| compound | space group | theory | remark | energy of mixing ΔE_mix (reference states: Ba2Au and Sr2Au, both in space group P-3m1) [meV per atom] |
|---|---|---|---|---|
| monoclinic Au1 Ba1 Sr1 | No. 10 | HSE06 | doubtful | 2.377 |